Computed values

[PET-OMat-S (machine-learned potential)] monoclinic Ta2Nb2V2C5N in Pm, No. 6: formation energy per atom = -0.21 eV/atom
[PBE] CsCl-type cobalt aluminide (remark: doubtful: it includes the strain energy of another functional's geometry): formation energy per atom = -0.60 eV/atom [measured: formation enthalpy -26.4 kcal/mol, or -0.572 eV/atom (298 K)]
[PET-OMAD-S (machine-learned potential)] monoclinic ordered Sn0.5Ge0.5Te in C2/m, No. 12: formation energy per atom = -0.19 eV/atom
[LDA] Sc2Ge2Te5 in P-3m1 (remark: doubtful: it includes the strain energy of another functional's geometry): formation energy per atom = -0.67 eV/atom
[PBE] monoclinic Hf2Ti5N7 in C2/m, No. 12 (remark: doubtful: it includes the strain energy of another functional's geometry): formation energy per atom = -1.72 eV/atom
[PBEsol] Cd2ZnHgTe4 in Cm: formation energy per atom = -0.32 eV/atom
[PET-MAD-S 1.6 (machine-learned potential)] orthorhombic ordered K4Sb0.5P2.5 in Amm2, No. 38: formation energy per atom = -0.51 eV/atom
[PBE] KSbO3 in R-3: formation energy per atom = -1.64 eV/atom
[revTPSS] monoclinic Hf4Ti4C5 in C2/m, No. 12 (remark: doubtful: it includes the strain energy of another functional's geometry): formation energy per atom = -0.86 eV/atom
[r2SCAN+D4] monoclinic Bi8O8TeSe3 in C2/m, No. 12: formation energy per atom = -1.07 eV/atom
[LDA] monoclinic Ga2BSb3 in Cc, No. 9: formation energy per atom = 0.10 eV/atom
[PBEsol] ScInGaAlSe6 in R3: formation energy per atom = -0.81 eV/atom
[PET-OMAD-S+D3(BJ) (machine-learned potential)] monoclinic In2AlPAs2 in Cm, No. 8: formation energy per atom = -0.22 eV/atom
[MS2] Cs2Y2Hg2Se3S3 in Cm (remark: doubtful: it includes the strain energy of another functional's geometry): formation energy per atom = -1.41 eV/atom
[PBEsol] rhombohedral Ca3Si5Ge in R3, No. 146 (remark: doubtful: it includes the strain energy of another functional's geometry): formation energy per atom = -0.41 eV/atom
[PBEsol] W2MoO9 in P-3m1: formation energy per atom = -2.11 eV/atom